Simulation summary

rev-vdW-DF2 gives the reaction Zr(N(CH3)2)3* → Zr(N(CH3)2)2* + N(CH3)2* on Si-terminated ZrSi2(021) (axes c < a < b) a zirconium-nitrogen distance in the activated complex (bond being broken) of 3.08 angstrom, an imaginary frequency of the transition state (magnitude, rigid slab) of 60 cm^-1, a net Bader charge of the adsorbate at the transition state of -0.30 e and a change in forward activation energy on including zero-point energy of -0.02 eV.